Calculated properties

## CuAu3Ga3AlTe8 (P-4)
Boltzmann equation in r²SCAN+rVV10 results
⟨Γ/ω⟩ (phonon BTE, r2SCAN, 300 K): 5.84 %
average κL at 300 K (BTE, r2SCAN): 0.43 W m-1 K-1

## TlGeTe2 (P21/c), temperature: 300
Boltzmann equation in r²SCAN+rVV10 results
⟨Γ/ω⟩ (phonon BTE, r2SCAN, 300 K): 5.64 %
coherence fraction κC/(κP + κC) at 300 K from r2SCAN BTE calculations: 46.00 %